Computed values

C vacancy near the SiO2/4H-SiC interface on the polar faces (model 3), SiO2 on silicon-face (0001) 4H-SiC, site in the SiC 3.8 Å away from interface 1, with 4 nearest-neighbour Si by TASK (remark: one site in one model; shallow levels aren't counted) => stable charge with the Fermi level at the VBM of 4H-SiC 2 e, stable charge with the Fermi level at the CBM of 4H-SiC -2 e
aqueous conversion of [MoO2(C6H4O2)(C6H5O2)(H2O)]⁻ (distorted octahedral, singlet, ligand bound by 3 phenolic O, protonated at phenolic O) to [MoO(C6H4O2)2(OH)]⁻ (octahedral, singlet, ligand bound by 4 phenolic O), balanced by liquid water; ligand, in any protonation state: catecholate by LC-ωPBE-D3(BJ)/SMD//B3LYP-D4 with no outer waters (remark: not checked against measurements) => standard Gibbs energy change at 25 °C 20.3 kJ/mol
wurtzite beryllium monoxide, niobium substitutional on beryllium (Nb_Be) by HSE06 => distance from the Nb atom to its nearest neighbour, O (charge -3) 2.05 Å, displacement of the Nb atom from the lattice site (charge -3) 0.61 Å, distance from the Nb atom to its nearest neighbour, O (charge -4) 2.08 Å, displacement of the Nb atom from the lattice site (charge -4) 0.63 Å
P_1 on clean AlN(10-10) by r²SCAN+rVV10 => distance to the nearest N atom (at the easiest hop's saddle) 2.18 Å, height above the clean surface's outermost atom (at the easiest hop's saddle) 1.52 Å, Bader charge (at the easiest hop's saddle) -0.36 e, magnitude of its Hirshfeld spin moment (at the easiest hop's saddle) 0.31 μB